crystal & case & theory & electronic density of states near the Fermi level (within about 0.2 eV) [states/eV per atom] \\
\hline
HfSn2 & (0001) film, about 13 Å thick, with In for the outermost Sn & vdW-DF-C09 & 0.615 \\